First-principles data

formula	symmetry	system	theory	remark	E_surf [J/m^2]
Cd₃Th(0001) surface	P6₃/mmc	slab thickness = 9.8 Å	optB86b-vdW	doubtful: it includes the strain energy of another functional's geometry	1.12